First-principles data

TaNbN2 (Imm2) by PET-OMat-S (machine-learned potential) -> bulk modulus 331 GPa
YLuTa₂O₈ (P2, #3) by MACE-MPA-0+D3(BJ) (machine-learned potential) -> bulk modulus 136 GPa
MgCd₂S₂Se (P3m1, #156) by MACE-MPA-0 (machine-learned potential) -> bulk modulus 48 GPa
HfOS (P213) by CHGNet 0.3.0 (machine-learned potential) -> bulk modulus 99 GPa